WC predicts that Co2 Rh1 Ti1 (P4/mmm) has a DOS near E_F (about ±0.2 eV) of 1.261 states/eV per atom and a mean magnitude of the group velocity on the Fermi surface of 2.691 10⁵ m/s.

r2SCAN+rVV10 predicts that Ti2CoPd2Si4 (P-3m1) (+1.6% uniaxial strain along [11-20], other dimensions held) has a DOS near E_F (about ±0.2 eV) of 0.592 states/eV per atom, a strain-induced change in total energy of 2.951 meV per atom and a σ_uniaxial (tensile > 0) of 3.704 GPa.

GGA-PBEsol predicts that Au1 Sb1 Zn1 (P63mc) has a DOS near E_F (about ±0.2 eV) of 0.389 states/eV per atom.

GGA-PBEsol predicts that Gd1 Ge1 Pd1 (P-62m) has a DOS near E_F (about ±0.2 eV) of 0.314 states/eV per atom, a near-E_F spin polarization of 1.84 %, a Hill shear modulus of 48.26 GPa, an E_VRH of 126.4 GPa, an elastic stiffness constant C11 of 167.8 GPa and an elastic stiffness constant C12 of 71.73 GPa.

GGA-PBEsol predicts that BaCu4P2 (R-3m) (-1% biaxial strain in the (0001) plane) has a DOS near E_F (about ±0.2 eV) of 0.293 states/eV per atom, a strain-induced change in total energy of 2.418 meV per atom and an average in-plane stress (σ_xx + σ_yy)/2 (tensile > 0) of -2.287 GPa.

LAK gives Ge3 Ta1 Ti1 V1 (Imm2) (at 10 GPa) a DOS near E_F (about ±0.2 eV) of 0.651 states/eV per atom.

HISS gives Al5 Co1 Cu4 (C2/m) a DOS near E_F (about ±0.2 eV) of 0.227 states/eV per atom.

HLE17 predicts that B2 Si2 U3 (I4/mmm) has a DOS near E_F (about ±0.2 eV) of 1.531 states/eV per atom, a near-E_F spin polarization of 53.79 % and a largest single-site spin moment (m_max) of 2.835 μB.

r²SCAN predicts that ordered Cd0.5Hg0.5Te (P4/mmm) has a DOS near E_F (about ±0.2 eV) of 0.446 states/eV per atom, a mean magnitude of the group velocity on the Fermi surface of 6.317 10⁵ m/s, a Hill shear modulus of 22.01 GPa, an E_VRH of 58.07 GPa, an elastic stiffness constant C11 of 83.59 GPa and an elastic stiffness constant C12 of 42.31 GPa.

r2SCAN+SOC predicts that Sn1 Ti2 (P63/mmc) (+3.6% shear strain between [1-100] and [0001]) (remark: doubtful: the average over energy may be far from the value at the Fermi level itself, and can even change the other way) has a DOS near E_F (about ±0.2 eV) of 0.486 states/eV per atom.

r²SCAN gives Ga2 Ge1 P4 Sn1 (Fmm2) a DOS near E_F (about ±0.2 eV) of 0.242 states/eV per atom.

SOGGA gives LaLu2Co2B2O3 (I4/mmm) (on the lattice of LaY2Co2B2O3) a DOS near E_F (about ±0.2 eV) of 0.289 states/eV per atom.